According to r²SCAN, Cu substituting for Si at the Σ5 (310)[001] symmetric tilt grain boundary in diamond-cubic Si (substituting for Si 3.6 Å from the boundary plane, charge 0, one solute atom per 0.94 nm²) (remark: not checked against measurements) has a solute binding energy relative to a substitutional site in bulk Si, negative if bound of -0.20 eV.